Crystal, Symmetry, Case, Functional, Remark, Result
CuAl2-type Sn2Fe, -, "substitutional titanium on the iron site (Ti_Fe), substituted fraction x = 1/8", PBEsol, not the ground state, substitution energy -0.59 eV
InTiHf2C, P2/m, -, HSE06, -, density of states within about 0.4 eV of the Fermi level 0.506 states/eV per atom
ZrSe2, P63mc, "2D slab, 2-layer-thick film", LDA (VWN), -, hole mass (harmonic mean over directions) 0.167 m_e
(11-20) PtSrO3 surface, R-3, 11.1 Å thin film, r2SCAN+D3(BJ), -, surface energy 1.27 J/m2
Al3Ga3InSb7, P1, "neutral vacant gallium site (Va_Ga) (site 2 of 3), 28-site supercell", HSE06, -, computed widest gap near the Fermi level 0.624 eV; computed gap between filled and empty levels 0.000 eV
HgCd5Se3Te3, P3m1, "substitutional sulfur on the selenium site (S_Se) (site 1 of 3), substituted fraction x = 1/9", r2SCAN, -, lattice constant a 4.486 Å; lattice constant c 21.99 Å; mean distance from the doped site to its 4 nearest neighbours 2.605 Å; change in volume per atom -0.668 %
Ag3Au2, R-3m, -, r2SCAN+SOC, -, density of states within about 0.2 eV of the Fermi level 0.258 states/eV per atom
RhMnTe, F-43m, -, PBEsol, -, volume 18.5 Å³/atom
(110) ZnCoTi2 surface, P4/mmm, 4.2 Å thin film, HSE06, -, computed band gap 0.00 eV
(100) Zn2AgPd8 surface, C2/m, 13.1 Å thin film, PBEsol, -, surface energy 1.81 J/m2
Li2MgCoF6, R3, "Na substituting for Li (6-fold site), 1 in 8", PBEsol, -, computed gap between filled and empty levels 0.473 eV
CoZr3Ge2, Pnma, -, PBEsol, -, volume 17.8 Å³/atom
CaSbSe2F, P4/nmm, -, r2SCAN+D3(BJ), -, lattice constant a 3.968 Å; lattice constant c 14.14 Å; density 5.052 g/cm³; mean distance to the nearest neighbour 2.532 Å; mean distance from Sb to its 5 nearest neighbours 2.777 Å
Zr2Hf3C2N3, C2/m, "substitutional tin on the zirconium site (Sn_Zr), substituted fraction x = 1/6", optB88-vdW, -, density of states within about 0.4 eV of the Fermi level 0.244 states/eV per atom
Al2S3, I41md, -, PBEsol, -, volume 23.6 Å³/atom
CeCs2Br6, P-3m1, -, HSE06, -, computed band gap 2.71 eV
AgInTe2, I-42d, -, WC, -, computed gap between filled and empty levels 0.113 eV
Ag5In2Sn2, P-1, "(010) surface, 15.2 Å film", r2SCAN, -, density of states within about 0.2 eV of the Fermi level 0.306 states/eV per atom
Co2Sc7Se2, Imm2, "substitutional vanadium on the scandium site (next to 3 Se), substituted fraction x = 1/21", PET-OMat-S (machine-learned potential), -, substitution energy 1.72 eV
SnYMg2N, P4/mmm, "neutral antisite magnesium on the yttrium sublattice (Mg_Y), 30-site supercell", r2SCAN, -, mean outward shift of the defect site's first shell of neighbours -0.089 Å; largest shift of a host atom 0.094 Å
MgSc3In, Cmcm, "(010) surface, 10.3 Å film", BEEF-vdW, doubtful: it includes the strain energy of another functional's geometry, surface energy 1.46 J/m2
Mg6LaCu2, P4/mmm, "Cd substituting for Mg (site 2 of 3), 1 in 24", HSE12s, -, density of states within about 0.4 eV of the Fermi level 0.462 states/eV per atom
Sr2CaAg2Al7, C2/m, "Zn substituting for Al (6-fold site), 1 in 21", r2SCAN, -, lattice constant a 9.877 Å; lattice constant b 5.703 Å; lattice constant c 9.662 Å; mean distance from the doped site to its 6 nearest neighbours 2.896 Å; change in volume per atom -0.229 %
wolframite-type InVO4, P2/c, -, DD-r2SCANH, -, computed widest gap near the Fermi level 3.150 eV; computed gap between filled and empty levels 3.150 eV